DFT results

We ran PBEsol+D3(BJ) on an isolated sheet of 1T-tin disulfide (N = 5 layers) and found that its VBM depth below vacuum is 6.58 eV. In experiments on SnS2 (P-3m1), the ionisation energy is 6.44 eV (single crystal, 300 K, slight surface contamination, possible band bending, XPS).
When an AuCuAl4(100) slab (I422, tetragonal) (6.1 Å slab) is calculated with PET-OMat-S (machine-learned potential), the specific surface energy is 0.96 J m-2.
When YAuSn (P63mc) is calculated with WC, the DOS within ~0.4 eV of E_F is 0.229 states/eV per atom.
We ran PBE+D3(BJ) on the (100) surface of Ag2InAlSe4 (I-4) (9.0 Å film) and found that its CBM depth below vacuum is 5.10 eV.